First-principles data

DFT-r2SCAN predicts that Mg_Ca (site 3 of 3) in trigonal SrCa3Cu4 (P3m1, trigonal) (1 in 12) has a density of states within about 0.4 eV of the Fermi level of 0.573 states/eV per atom.
DFT-HSE06 predicts that a tetragonal SrNiSi3(100) slab (I4mm, tetragonal) (12.4 Å film) (remark: doubtful) has a density of states within about 0.2 eV of the Fermi level of 0.266 states/eV per atom.
DFT-HSE06 predicts that a tetragonal Pt5NiCu4(110) slab (P4/mmm, tetragonal) (7.7 Å film) has a theoretical band gap of 0.0 eV.
r²SCAN+D3(BJ) gives Br_S (site 1 of 8) in trigonal Hf2ZrNbS8 (P3m1, trigonal) (1 in 32) a substitution energy of 0.4 eV.
DFT-r2SCAN gives a slab model of the (010) surface of TaMoSi (about 12 Å thick ({100} on the underlying tetragonal axes)) a density of states within about 0.2 eV of the Fermi level of 0.748 states/eV per atom.
DFT (LDA) gives trigonal AlGa2B3N6 (P31m, trigonal) a theoretical band gap of 3.7 eV.
vdW-DF-cx gives K_Ba in monoclinic BaW2O6 (C2/m, monoclinic) (1 in 4) (remark: doubtful: it includes the strain energy of another functional's geometry) a substitution energy of 3.1 eV.
DFT (LDA) gives In substituting for Zn in Zr5Zn (P4/mmm) (25% In) a density of states within about 0.4 eV of the Fermi level of 1.081 states/eV per atom.
DFT-HSE06 predicts that the (11-20) surface of CsHgInCl6 (P312) (13.5 Å film) has a theoretical band gap of 4.3 eV.
optB88-vdW gives a neutral Si vacancy (site 1 of 4) in CSi7 (P-4m2) (32-atom cell, C-rich) (remark: doubtful: it includes the strain energy of another functional's geometry) a formation energy of 2.9 eV.
DFT-r2SCAN predicts that a monoclinic Sc2Mn2Ga2C(010) slab (C2/m, monoclinic) (4.9 Å film) has a work function of 3.8 eV.
DFT-HSE06 gives a trigonal NbMoCo4(10-10) slab (P-3m1, trigonal) (8.1 Å film) (remark: doubtful: it includes the strain energy of another functional's geometry) a surface energy of 2.6 J/m2.
rVV10 predicts that neutral v_O (site 2 of 2) in triclinic As2OS2 (P1, triclinic) (30-atom cell) has a theoretical widest gap near the Fermi level of 0.830 eV and a theoretical gap between filled and empty levels of 0.830 eV.
r²SCAN+SOC gives the (010) surface of Au8Ag3Al2 (Cmmm) (22.4 Å film) a density of states within about 0.2 eV of the Fermi level of 0.286 states/eV per atom.
PET-OMAD-S (machine-learned potential) gives Ag2CuInSe4 (I-42m) a shear modulus (Hill average) of 14.09 GPa, a Young's modulus (Hill average) of 38.76 GPa, an elastic constant C11 of 98.61 GPa, an elastic constant C12 of 75.88 GPa, an elastic constant C13 of 26.54 GPa and an elastic constant C33 of 57.75 GPa.
DFT-HSE06 predicts that rhombohedral SrMnF6 (R-3m, rhombohedral) has a largest spin moment on one atom of 2.650 μB.
DFT-r2SCAN predicts that a (110) film of LaCu2 (about 13 Å thick) has a work function of 3.1 eV.
DFT-HSE06 predicts that La_Sr in cubic Sr2TiAlO6 (Fm-3m, cubic) (1 in 8) has a density of states within about 0.4 eV of the Fermi level of 0.308 states/eV per atom.
MS-PBEl predicts that triclinic Mg2GaHg5Te8 (P1, triclinic) (close pair) (remark: doubtful: it includes the strain energy of another functional's geometry) has an interaction energy of the pair (negative for attraction) of 0.492 eV.
HISS gives a monoclinic Mg2Sn2GeO8(100) slab (C2/m, monoclinic) (15.0 Å film) a theoretical smallest direct gap of 5.392 eV.
DFT-r2SCAN gives a tetragonal Fe5PtPdNi3(110) slab (P4mm, tetragonal) (7.3 Å film) a density of states within about 0.2 eV of the Fermi level of 0.857 states/eV per atom, a spin polarisation near the Fermi level of -67.53 % and a largest spin moment on one atom of 3.309 μB.
DFT-HSE06 predicts that a neutral Nb vacancy (5-fold site) in ScAlNb2O8 (Cm) (36-atom cell, from the pure elements) has a formation energy of 18.0 eV.
DFT-r2SCAN gives neutral v_Al (site 1 of 3) in tetragonal Mn4FeAl5 (P4/mmm, tetragonal) (40-atom cell) a density of states within about 0.4 eV of the Fermi level of 0.619 states/eV per atom, a spin polarisation near the Fermi level of -47.19 % and a largest spin moment on one atom of 2.911 μB.
r²SCAN+rVV10 gives the (010) surface of Fe2P2O7 (P21/c) (14.7 Å film) an ionization energy of 4.2 eV.
PET-OMat-S (machine-learned potential) predicts that trigonal Nb4WC2N3 (P3m1, trigonal) has a shear modulus (Hill average) of 164.2 GPa, a Young's modulus (Hill average) of 416.2 GPa, an elastic constant C11 of 513.4 GPa, an elastic constant C12 of 176.1 GPa, an elastic constant C13 of 168.4 GPa and an elastic constant C33 of 643.3 GPa.
rev-vdW-DF2 predicts that orthorhombic CuAg3Mo2Te8 (F222, orthorhombic) has a formation energy of 0.0 eV/atom.
DFT (LDA) predicts that 1T-PtS2 (P-3m1, trigonal) (remark: doubtful: it relaxed to a cell whose proportions differ from the given one's by over 8%) has a bulk modulus of 86 GPa.
DFT-r2SCAN predicts that Zn substituting for Al (4-fold site) in Ca2Al2O5 (Fmmm) (1 in 8) has a substitution energy of 5.8 eV.
DFT-PBEsol predicts that tetragonal Ca2LaZn3 (P4/mmm, tetragonal) has a density of states within about 0.2 eV of the Fermi level of 0.772 states/eV per atom, a shear modulus (Hill average) of 24.66 GPa, a Young's modulus (Hill average) of 61.48 GPa, an elastic constant C11 of 61.02 GPa, an elastic constant C12 of 29.78 GPa and an elastic constant C13 of 29.67 GPa.
DFT-r2SCAN predicts that the (001) surface of LaRuSn (C2/m) (9.9 Å film) has a mean distance to the nearest neighbour of 2.505 Å, a distance between the film's outermost nuclei of 8.239 Å and a shortest distance between two atoms of 2.373 Å.
DFT-PBEsol gives Lu_Zr (site 1 of 4) in trigonal Zr5Te6 (P-3m1, trigonal) (1 in 15) a density of states within about 0.4 eV of the Fermi level of 0.604 states/eV per atom.
DFT-HSE06 predicts that an orthorhombic NaSr3Sb2H(010) slab (Immm, orthorhombic) (12.2 Å film) has a theoretical smallest direct gap of 0.509 eV.